{"formula": "amorphous In-Ga oxide (In:Ga = 2:1)", "case": "In atom (bonded to 7 O; to 6 O without the defect; 2.71 Å from the defect) at an O vacancy holding two H (charge +2; as one H on metal and a hydroxyl; the missing O was bonded to 2 In and 2 Ga; nearest metals Ga at 1.9 Å, In at 2.2 Å, In at 2.3 Å, Ga at 3.3 Å and Ga at 3.5 Å)", "xc": "LAK on r2SCAN geometries", "remark": "such values missed their lab check, which had only other elements; a learned potential made the glass", "¹¹⁵In NMR quadrupolar coupling parameter C_Q [MHz]": 157}